Within r2SCAN, tetragonal thallium indium diselenide is found to have an E<sub>f</sub> of -0.68 eV/atom.